DFT results

Q: What does RPBE give for S_Si at the (114)[1-10] symmetric tilt grain boundary in C11b MoSi2 (one solute atom per 0.81 nm²) (remark: not checked against measurements)?
A: The segregation energy from a substitutional site in bulk MoSi2 (negative if bound) (most stable site) is -1.23 eV.